The band of the Si-O stretch of OH bonded to Si (mixed with the motion of the slab's own bonds; bend of OH bonded to Si; the higher in wavenumber of 2 such; 2 modes per cell) at the reacting site before the step O-MoCl4* + N2H4 → O-MoCl3(NHNH2)* + HCl (earlier: MoCl5 binds at O-H and loses Cl as HCl) on Q³ α-cristobalite SiO2(101) surface (4.9 SiOH nm⁻²) (in-plane cell area of 1.6 nm²) was studied in DFT-PBEsol (remark: not checked against measurements), where its absolute IR intensity A per cell (E-field perpendicular to the surface) equals 130 km/mol.